compound & space group & method & result \\
\hline
In2RuMoSe6 & No. 2 & r²SCAN+rVV10 & calculated density 6.14 g cm⁻³; E_hull (compound itself excluded from the hull) 74 meV per atom; atomization energy per atom 4.00 eV per atom \\
Ge3MoN3 & No. 164 & r2SCAN & calculated density 6.27 g cm⁻³; E_hull (compound itself excluded from the hull) 83 meV per atom; atomization energy per atom 4.70 eV per atom; Fermi-level density of states 0.11 per eV per atom \\
Zr5GaBi2 & P4/mmm & r²SCAN+rVV10 & calculated density 8.89 g cm⁻³; E_hull (compound itself excluded from the hull) 270 meV per atom; atomization energy per atom 5.06 eV per atom; Fermi-level density of states 0.72 per eV per atom \\
Sr3Co2O5Br2 & No. 68 & r²SCAN+U+rVV10 & calculated density 5.22 g cm⁻³; E_hull (compound itself excluded from the hull) 7 meV per atom \\
GaC & No. 14 & r²SCAN+rVV10 & calculated density 4.66 g cm⁻³; E_hull (compound itself excluded from the hull) 50 meV per atom; atomization energy per atom 5.32 eV per atom; Fermi-level density of states 0.20 per eV per atom \\
Sr5O4 & Cmcm & r2SCAN & calculated density 4.22 g cm⁻³; E_hull (compound itself excluded from the hull) 28 meV per atom; atomization energy per atom 4.88 eV per atom; Fermi-level density of states 0.13 per eV per atom \\
Zn3Mo2N4 & No. 164 & r2SCAN & calculated density 7.45 g cm⁻³; E_hull (compound itself excluded from the hull) 29 meV per atom; atomization energy per atom 4.23 eV per atom; Fermi-level density of states 0.12 per eV per atom \\
MnCo3Ga2 & No. 65 & r2SCAN & calculated density 8.73 g cm⁻³; E_hull (compound itself excluded from the hull) 14 meV per atom; atomization energy per atom 4.05 eV per atom; Fermi-level density of states 0.44 per eV per atom \\